Formula  Symmetry  System  Theory  Electronic density of states near the Fermi level (within about 0.4 eV) [states/eV per atom]
rhombohedral In3Te4  R-3m, No. 166  Hf_{In} (site 2 of 2), 1/12 substitution  r²SCAN  0.254
W2N3  P63/mmc  Br substituting for N (3-fold site), 1 in 24  optB88-vdW  0.355
LaZnAsN  P63mc  neutral N-on-As antisite, 32-atom cell  r²SCAN  0.710
tetragonal Zr8Bi  I4/mmm, No. 139  V_{Zr}^{0} (next to 1 Bi and 11 Zr), 27-atom host supercell  r²SCAN  1.128
rhombohedral Ti4VC2N3  R3m, No. 160  Sn_{Ti} (site 1 of 4), 1/16 substitution  optB88-vdW  0.404
tetragonal Pt2Si (diplatinum silicide)  I4/mmm, No. 139  Zn_{Pt}, 3.12% Zn doping  HSE  0.237
Ag7Al  P-1  neutral H interstitial, 24-atom cell  r²SCAN  0.246
tetragonal SrAg2GaGe  I4mm, No. 107  Ge_{i}^{0}, 25-atom host supercell  r²SCAN  0.318
trigonal Hf4TiS4Se6  P3m1, No. 156  V_{Hf}^{0} (site 4 of 4), 45-atom host supercell  rVV10  0.273
orthorhombic ZrMoN2  Pnma, No. 62  -  HSE  0.237
cubic V12Al3Sn  Fm-3, No. 202  -  r²SCAN  1.322
monoclinic SnGe4Si  Pm, No. 6  -  HSE03  0.029
rhombohedral Mg2IrCuO6  R3, No. 146  V_{Mg}^{0} (site 1 of 2), 40-atom host supercell  PBEsol+U  0.591
Ni3CuAl4  Pmmm  Zn substituting for Al (next to 8 Ni), 1 in 16  r²SCAN  0.335
orthorhombic Ti4MoSi3  Cmmm, No. 65  H_{i}^{0}, 32-atom host supercell  GGA-PBEsol  0.754
Ta5As2P3  P-6m2  Al substituting for As, 1 in 6  r2SCAN+SOC  0.291